Computed values

formula, case, functional, remark, minimum adsorbate–surface C–Ru distance [Å], minimum adsorbate–surface O–Ru distance [Å], internal C-H bond length of the adsorbate [Å], internal C-O bond length of the adsorbate [Å]
HCO adsorbed on Ru(0001) precovered with 1.3 (Cp) per nm², 1.59 nm² cell, rev-vdW-DF2, an adsorbed state may be short-lived, 1.98, 2.15, 1.12, 1.27